Simulation summary

At the r2SCAN meta-GGA level, tetragonal TaAl3 in I4/mmm (D0₂₂, [100] uniaxial-stress tension (transverse and shear stresses zero)) (remark: past the first instability in r2SCAN) shows a shortest Ta–Al bond length at peak stress among bonds present in the unstrained crystal of 2.78 angstrom, a d_max(Ta–Al) at peak stress over pairs that are neighbors at zero strain of 3.07 angstrom, a shortest interatomic distance d(Al–Al) at the highest stress for pairs that were neighbours before straining of 2.8 angstrom and a maximum Al-Al distance at maximum stress among pairs that are neighbors at zero strain of 3.05 angstrom.